First-principles data

Compound, Space group, System, Functional, Remark, Ionization potential [eV]
W2MoS4Se2, -, "Se(W)^× defect (next to 4 S and 2 Se) in a sheet, cell size N_atoms = 27", PW91, doubtful, 5.29
Janus SnSSe, No. 156, "2D slab, 1 layer thick", PBEsol+D3, doubtful, 5.96
SnGe3(11-20) surface, No. 160, 8.5-Å-thick slab passivated with hydrogen, r²SCAN+D3(BJ)-ATM, -, 4.65
indium monosulfide, No. 194, "2D slab, 2 monolayers", HSE06, -, 6.61